DFT results

Within PET-MAD-S 1.6 (machine-learned potential), PtNa2O3 (space group Fddd) (-3% equibiaxial strain in (001), other strain components zero) is found to have a strain energy of 16.81 meV per atom and an average in-plane stress (σxx + σyy)/2 (tensile > 0) of -8.710 GPa.
Se5S (space group P1) (+1% uniaxial strain parallel to [001]) was studied in r²SCAN+D3(BJ) (remark: doubtful), where its lattice parameter along the a axis equals 4.269 Å.
Within HSE06 hybrid DFT, HgBaF4 (space group R-3m) is found to have a calculated Eg of 4.19 eV.
Ta2AgLaO7 (space group I-4m2) (-1% uniaxial strain parallel to [110]) was studied in GGA-PBE, where its average volume per atom equals 15.1 Å³ per atom.